Computed values

When MoSi2 in No. 139 (0.2 at.% excess Mo) is calculated with RPBE + dilute-defect thermodynamics (remark: the same calculation in r2SCAN missed its lab check on diffusion in compounds; a lower path may exist; may not be converged with the cell's size), the Q_eff for basal-plane diffusion via Mo vacancies at 300 °C, E_f + E_m is 9.99 eV, the effective activation energy for diffusion in the basal plane via the Si antisite-vacancy pair at 300 °C (formation + migration) is 15.83 eV, the effective E_a of diffusion by the divacancy mechanism at 300 °C, basal plane, sum of formation and migration energies is 8.57 eV and the effective activation energy of diffusion perpendicular to the c axis at 300 °C, Mo interstitial mechanism, formation and migration included is 6.81 eV.